Calculated properties

With r²SCAN molecular dynamics, we obtain for a primary knock-on antimony atom in aluminum antimonide (AlSb) (F-43m, cubic) (4-fold coordinated by Al, 144 atoms in the cell, 0 K, knock-on direction ≈3° from [-1-1-1] and 3° from an outward bond vector, Al atom 2.7 Å ahead and 0.1 Å off that line) a max. KE of any other atom (E_PKA = 6.91 eV) of 2.7 eV, a max. KE of any other atom (E_PKA = 8.29 eV) of 3.4 eV, a max. KE of any other atom (E_PKA = 9.09 eV) of 3.8 eV, a max. KE of any other atom (E_PKA = 9.95 eV) of 4.2 eV, a max. KE of any other atom (E_PKA = 10.9 eV) of 4.7 eV and a max. KE of any other atom (E_PKA = 11.9 eV) of 5.2 eV.